tetragonal Ag5F4Br (I4/m), (100) facet, 7.8 Å film
functional: HSEsol
remark: doubtful: the cells may differ in a second way, such as a distortion that only some of them made, so their differences needn't come from the stated change
VBM depth below vacuum: 6.44 eV

orthorhombic DyAlO3, (001) facet, 5.2 Å film
functional: DFT (PBEsol)
VBM depth below vacuum: 4.00 eV

Y2PtAs2, (11-20) film, about 8 Å thick (on the ordered crystal's own axes), with Ni for the outermost Pt
functional: HSE06 hybrid DFT
VBM depth below vacuum: 3.71 eV

trigonal TlNiGaF6 (P312), (11-20) facet, 10.4 Å film
functional: r2SCAN+rVV10
VBM depth below vacuum: 6.90 eV

orthorhombic CdHg3ZnTe5 (Imm2), (100) facet, 4.5 Å film
functional: HLE16
VBM depth below vacuum: 6.54 eV

triclinic Re2S3Se (P-1), atomically thin sheet, 1 layer
functional: r2SCAN+D3(BJ)
VBM depth below vacuum: 5.87 eV

triclinic InAlSe2 (P-1), (110) facet, 14.1 Å film
functional: DFT (PBEsol)
VBM depth below vacuum: 4.96 eV

monoclinic Hf2Pt2S3Se5 (Cm), atomically thin sheet, 1 layer
functional: MGGAC
remark: doubtful
VBM depth below vacuum: 6.26 eV

orthorhombic SrCrMn2F8 (Cmmm), (100) facet, 3.5 Å film
functional: HSEsol
remark: not the ground state
VBM depth below vacuum: 4.20 eV

orthorhombic Ba3SiCl2 (Immm), (100) facet, 4.7 Å film
functional: r2SCAN meta-GGA
VBM depth below vacuum: 2.04 eV

triclinic As2OS2 (P1), atomically thin sheet, 2 layers
functional: PBEsol+D3(BJ)
VBM depth below vacuum: 5.58 eV

tetragonal Mg2CdZnSe4 (I-42m), (100) facet, 8.9 Å film
functional: HISS
VBM depth below vacuum: 6.83 eV

orthorhombic Ba2SnBi2 (Cmc2_1), (100) facet, 9.4 Å film
functional: DFT (PBEsol)
VBM depth below vacuum: 3.01 eV

Ca4MgTe5 (R-3m), (11-20) surface, 8.8 Å film
functional: rSCAN
VBM depth below vacuum: 4.77 eV

monoclinic InMnF3 (C2/m), (100) facet, 21.6 Å film
functional: HSE06 hybrid DFT
remark: not the ground state
VBM depth below vacuum: 5.88 eV

CaMgF4, (001) film, about 8 Å thick (on the ordered crystal's own axes), with H for the outermost F
functional: HSEsol
VBM depth below vacuum: 6.35 eV

orthorhombic Mg2ZnO3 (Cmmm), (010) facet, 12.7 Å film
functional: N12-SX
VBM depth below vacuum: 4.96 eV

monoclinic RbGeF2Cl (P2_1/m), (010) facet, 15.0 Å film
functional: r2SCAN-L
VBM depth below vacuum: 6.00 eV

rhombohedral CdHg3S2Te2 (R3m), (11-20) facet, 4.4 Å film
functional: DFT-LDA
VBM depth below vacuum: 5.53 eV

hexagonal LaBr3 (P63/m), (0001) surface, 20.0 Å film
functional: DFT-LDA
VBM depth below vacuum: 6.73 eV

orthorhombic Fr2Ni3S4 (Fmmm), (110) facet, 7.6 Å film
functional: HSE06 hybrid DFT
VBM depth below vacuum: 3.44 eV

monoclinic CsAgS3 (C2/c), (100) facet, 11.2 Å film
functional: r2SCAN meta-GGA
VBM depth below vacuum: 5.00 eV

tetragonal K2UO4 (I4/mmm), (001) facet, 13.2 Å film
functional: HSE06 hybrid DFT
VBM depth below vacuum: 4.79 eV

Ba2HfO4 (I4/mmm), (001) surface, 6.7 Å film
functional: r2SCAN+D3(BJ)
VBM depth below vacuum: 3.77 eV

monoclinic InGa5N6 (C2), (100) facet, 14.6 Å film
functional: TASK
VBM depth below vacuum: 5.75 eV

rhombohedral Y2CI2 (R-3m), atomically thin sheet, 1 layer
functional: HSEsol
VBM depth below vacuum: 5.65 eV

monoclinic Cs2Pb2STe2 (C2/m), (010) facet, 5.2 Å film
functional: r2SCAN meta-GGA
VBM depth below vacuum: 3.67 eV

MgCd4S5 (I-4m2), (100) surface, 4.1 Å film
functional: mBEEF
VBM depth below vacuum: 6.47 eV

orthorhombic ScIn2N3 (Immm), (010) facet, 9.3 Å film
functional: HSE06 hybrid DFT
VBM depth below vacuum: 4.52 eV

MgPb2I6 (C2/m), sheet, 3 layers
functional: rVV10
VBM depth below vacuum: 6.14 eV

rhombohedral AlBN2 (R3m), (11-20) facet, 4.3 Å film
functional: LAK
VBM depth below vacuum: 5.00 eV

trigonal PbAl2ZrO6 (P-3m1), (10-10) facet, 6.0 Å film
functional: r2SCAN meta-GGA
VBM depth below vacuum: 5.40 eV